Calculated properties

formula; case; theory; remark; result
amorphous In-Ga-Zn-O (In:Ga:Zn = 1:1:2); "O atom (bonded to 4 Zn; 3.32 Å from the defect) at interstitial H (charge -1; as a hydroxyl; nearest metals Zn at 2.5 Å, Ga at 2.5 Å, Zn at 2.6 Å, Ga at 2.7 Å and Zn at 2.8 Å)"; HSE06 on r2SCAN geometries; "such values missed their lab check; a learned potential made the glass; metals trap two of the electrons, and in HSE06 such forms are almost never as stable as charge +1; includes a lasting rearrangement of the glass"; ¹⁷O quadrupolar coupling constant C_Q 3.14 MHz
amorphous In-Ga oxide (In:Ga = 2:1); "O atom (bonded to 2 In and 1 Ga; 3.24 Å from the defect) at two interstitial H from a split H2 (charge 0; as one H on metal and a hydroxyl; the metals nearest to either H are In at 1.8 Å, Ga at 2.6 Å, In at 2.7 Å, In at 2.7 Å and In at 2.8 Å)"; LAK on r2SCAN geometries; "such values missed their lab check; a learned potential made the glass"; ¹⁷O quadrupolar coupling constant C_Q 4.01 MHz
non-crystalline In-Zn oxide of metal composition In:Zn = 1:5; "O atom (bonded to 4 Zn; 2.93 Å from the defect) at an O vacancy (charge +2; the missing O was bonded to 4 Zn; nearest metals Zn at 1.9 Å, Zn at 1.9 Å, Zn at 2.1 Å, Zn at 2.3 Å and Zn at 3.4 Å)"; r²SCAN; "such values missed their lab check; a learned potential made the glass; includes a lasting rearrangement of the glass"; "¹⁷O quadrupolar coupling constant C_Q 1.46 MHz; quadrupolar asymmetry parameter η_Q 0.85"
amorphous In-Ga-Zn oxide (In:Ga:Zn = 5:1:6); "O atom (bonded to 1 In and 3 Zn; 3.48 Å from the defect) at an O vacancy (charge +2; the missing O was bonded to 1 In, 1 Ga and 2 Zn; nearest metals Zn at 1.9 Å, Zn at 2.2 Å, Ga at 2.4 Å, In at 2.6 Å and Zn at 3.1 Å)"; r²SCAN; "such values missed their lab check; a learned potential made the glass"; "¹⁷O quadrupolar coupling constant C_Q 1.31 MHz; quadrupolar asymmetry parameter η_Q 0.62"
amorphous In-Ga-Zn-O (In:Ga:Zn = 1:4:1); "O atom (bonded to 2 Ga and 2 Zn; 2.59 Å from the defect) at an O vacancy holding one H (charge -1; as H on metal; the missing O was bonded to 2 Ga and 1 Zn; nearest metals Ga at 1.5 Å, Ga at 1.5 Å, Zn at 2.1 Å, Zn at 3.5 Å and Zn at 3.6 Å)"; r²SCAN; "such values missed their lab check; a learned potential made the glass; metals trap two of the electrons, and in HSE06 such forms are almost never as stable as charge +1; the sign means little, as η is near 1"; "¹⁷O quadrupolar coupling constant C_Q -3.08 MHz; quadrupolar asymmetry parameter η_Q 0.97"
amorphous In-Zn oxide (In:Zn = 2:1); O atom (bonded to 4 In at 2.07 to 2.52 Å), defect-free, quenched sample 5; r2SCAN with semicore states; "such values missed their lab check; a learned potential made the glass; the sign means little, as η is near 1"; ¹⁷O quadrupolar coupling constant C_Q -3.58 MHz
amorphous In-Ga-Zn-O (In:Ga:Zn = 10:1:1); O atom (bonded to 4 In at 2.15 to 2.24 Å), quenched sample no. 5, free of defects; LAK on r2SCAN geometries; "such values missed their lab check; a learned potential made the glass"; ¹⁷O quadrupolar coupling constant C_Q -1.09 MHz
non-crystalline Ga-Zn oxide of metal composition Ga:Zn = 1:1; "O atom (bonded to 2 Ga and 1 Zn; 3.09 Å from the defect) at interstitial H (charge +1; as a hydroxyl; nearest metals Ga at 2.3 Å, Ga at 2.3 Å, Zn at 2.4 Å, Ga at 2.7 Å and Zn at 3.0 Å)"; r²SCAN; "such values missed their lab check; a learned potential made the glass; includes a lasting rearrangement of the glass"; "¹⁷O quadrupolar coupling constant C_Q 5.54 MHz; quadrupolar asymmetry parameter η_Q 0.54"